{"compound": "Si(110), with one F on each top Si atom", "system": "etch step (*Si)(*SiF)2SiF + F2(g) → (*Si)(*SiF)SiF2 + *SiF2 (F2 breaking the Si-Si chain bond), 1.25 nm² cell", "method": "r2SCAN+rVV10", "remark": "so low a frequency is only rough", "lower bound on the transition state's imaginary frequency [cm-1]": 145}